DFT results

zinc scandium tin nitride (ZnSc2SnN4) (#82) was studied in MACE-MPA-0+D3(BJ) (machine-learned potential), where its shear modulus (VRH average) equals 37.67 GPa, its Hill-averaged Young's modulus equals 102.9 GPa, its elastic stiffness c11 equals 149.6 GPa, its elastic stiffness c12 equals 107.8 GPa, its elastic stiffness c13 equals 115.7 GPa and its elastic stiffness c33 equals 188.0 GPa.

the Y-Hf-Zn compound YHfZn2 (#123) was studied in SevenNet-0 (machine-learned potential), where its shear modulus (VRH average) equals 18.42 GPa, its Hill-averaged Young's modulus equals 51.56 GPa, its elastic stiffness c11 equals 108.1 GPa, its elastic stiffness c12 equals 80.24 GPa, its elastic stiffness c13 equals 77.74 GPa and its elastic stiffness c33 equals 89.27 GPa.

Within PET-OMAD-S (machine-learned potential), the Y-Ir-Al compound YIrAl (#189) is found to have a shear modulus (VRH average) of 33.45 GPa, a Hill-averaged Young's modulus of 91.99 GPa, an elastic stiffness c11 of 156.5 GPa, an elastic stiffness c12 of 92.50 GPa, an elastic stiffness c13 of 115.0 GPa and an elastic stiffness c33 of 151.3 GPa.

ZnCAs2 (R-3m) was studied in PET-MAD-S 1.6 (machine-learned potential), where its shear modulus (VRH average) equals 16.02 GPa, its Hill-averaged Young's modulus equals 43.03 GPa, its elastic stiffness c11 equals 51.67 GPa, its elastic stiffness c12 equals 24.40 GPa, its elastic stiffness c13 equals 34.52 GPa and its elastic stiffness c33 equals 189.1 GPa.

LuBS3 (#12) was studied in PET-OMAD-S (machine-learned potential), where its shear modulus (VRH average) equals 43.54 GPa, its Hill-averaged Young's modulus equals 107.4 GPa, its Poisson's ratio (Hill) equals 0.233, its polycrystalline P-wave velocity equals 4.760 km s⁻¹, its polycrystalline transverse sound velocity equals 2.808 km s⁻¹ and its elastic Debye temperature θD equals 360.6 K.

strontium actinium aluminum oxide (SrAcAlO4) (#107) was studied in SevenNet-0+D3(BJ) (machine-learned potential), where its shear modulus (VRH average) equals 72.64 GPa, its Hill-averaged Young's modulus equals 187.1 GPa, its elastic stiffness c11 equals 227.9 GPa, its elastic stiffness c12 equals 93.90 GPa, its elastic stiffness c13 equals 108.5 GPa and its elastic stiffness c33 equals 249.9 GPa.

potassium sodium phosphide (K2NaP) (#216) was studied in PET-OMat-S (machine-learned potential), where its shear modulus (VRH average) equals 2.43 GPa, its Hill-averaged Young's modulus equals 6.97 GPa, its elastic stiffness c11 equals 25.46 GPa, its elastic stiffness c12 equals 13.70 GPa, its elastic stiffness c44 equals 1.21 GPa and its Poisson's ratio (Hill) equals 0.434.

Within MACE-MPA-0 (machine-learned potential), Pt8PdAu3 (C2/m) is found to have a shear modulus (VRH average) of 45.28 GPa, a Hill-averaged Young's modulus of 126.3 GPa, a maximum zone-centre vibrational frequency of the computational cell of 176.4 1/cm, a ΔE_mix vs. I4/mmm Pt2Pd and I4/mmm Pt2Au of -0.664 meV/atom, a Poisson's ratio (Hill) of 0.395 and a polycrystalline P-wave velocity of 3.676 km s⁻¹.

Within rigid-ion Morse (force field), aluminum tin oxide (Al2SnO5) (#63) is found to have a shear modulus (VRH average) of 84.67 GPa, a Hill-averaged Young's modulus of 221.1 GPa, a Poisson's ratio (Hill) of 0.306, a polycrystalline P-wave velocity of 7.893 km s⁻¹, a polycrystalline transverse sound velocity of 4.174 km s⁻¹ and an elastic Debye temperature θD of 628.6 K.

Within PET-OMat-S (machine-learned potential), the V-Ni-Pt compound VNiPt2 (#123) is found to have a shear modulus (VRH average) of 101.0 GPa, a Hill-averaged Young's modulus of 263.3 GPa, an elastic stiffness c11 of 324.4 GPa, an elastic stiffness c12 of 194.8 GPa, an elastic stiffness c13 of 166.3 GPa and an elastic stiffness c33 of 311.3 GPa.

Ba4N2HBr (#166) was studied in PET-OMat-S (machine-learned potential), where its shear modulus (VRH average) equals 17.05 GPa, its Hill-averaged Young's modulus equals 43.62 GPa, its elastic stiffness c11 equals 61.79 GPa, its elastic stiffness c12 equals 22.77 GPa, its elastic stiffness c13 equals 19.20 GPa and its elastic stiffness c33 equals 51.81 GPa.

Within GGA-PBEsol, Ta4SiCN2 (Pmm2) is found to have a shear modulus (VRH average) of 128.6 GPa, a Hill-averaged Young's modulus of 333.2 GPa, a Poisson's ratio (Hill) of 0.296, a polycrystalline P-wave velocity of 5.747 km s⁻¹, a polycrystalline transverse sound velocity of 3.096 km s⁻¹ and an elastic Debye temperature θD of 446.4 K.